DFT results

AlSiTe3 (P-31m) by r2SCAN+rVV10 -> frequency of the lowest-lying optic mode at the zone centre 69 cm^-1, top of the phonon spectrum at Γ with the LO–TO correction applied 508 cm^-1, out-of-plane static dielectric constant 6.75
Gd3ScO6 (Cmc21) by r2SCAN+rVV10 -> frequency of the lowest-lying optic mode at the zone centre 75 cm^-1
YMoO3 (Pnma) by r2SCAN+U+rVV10 -> frequency of the lowest-lying optic mode at the zone centre 66 cm^-1
yttrium silver telluride YAgTe2 (P-42_1m) by r2SCAN+rVV10 -> frequency of the lowest-lying optic mode at the zone centre 40 cm^-1, top of the phonon spectrum at Γ with the LO–TO correction applied 197 cm^-1, average frequency of the IR-active modes 103 cm^-1
AlGeTe3 (R-3) by r2SCAN+D4 -> frequency of the lowest-lying optic mode at the zone centre 67 cm^-1, top of the phonon spectrum at Γ with the LO–TO correction applied 303 cm^-1, out-of-plane static dielectric constant 6.78
Nd2PbSi2Se8 (Cc) by r2SCAN+rVV10 -> frequency of the lowest-lying optic mode at the zone centre 34 cm^-1, highest phonon frequency 447 cm^-1
MgCdTe2 (P-4m2) by r2SCAN+rVV10 -> frequency of the lowest-lying optic mode at the zone centre 43 cm^-1, top of the phonon spectrum at Γ with the LO–TO correction applied 284 cm^-1, average frequency of the IR-active modes 121 cm^-1
calcium copper oxide Ca5CuO6 (C2/m) by r2SCAN+U -> frequency of the lowest-lying optic mode at the zone centre 74 cm^-1
InCrTeO6 (P-31c) by r2SCAN -> frequency of the lowest-lying optic mode at the zone centre 111 cm^-1
Ag2NiMnO4 (P2/m) by r2SCAN+U -> frequency of the lowest-lying optic mode at the zone centre 81 cm^-1
magnesium manganese niobium oxide Mg2MnNb2O8 (C2/c) by r2SCAN+U -> frequency of the lowest-lying optic mode at the zone centre 98 cm^-1
lanthanum bismuth iron oxide LaBi4Fe5O15 (P1) by r2SCAN+U -> frequency of the lowest-lying optic mode at the zone centre 31 cm^-1
Gd2Si2O7 (P-1) by r2SCAN -> frequency of the lowest-lying optic mode at the zone centre 43 cm^-1
calcium iron niobium oxide Ca2FeNbO6 (P2_1/c) by r2SCAN -> frequency of the lowest-lying optic mode at the zone centre 105 cm^-1
strontium gold arsenide Sr2Au3As (Fmmm) by r2SCAN+rVV10 -> frequency of the lowest-lying optic mode at the zone centre 27 cm^-1, maximum zone-center phonon frequency without the nonanalytic correction 182 cm^-1
SrBiMnFeO6 (R3) by r2SCAN+U -> frequency of the lowest-lying optic mode at the zone centre 90 cm^-1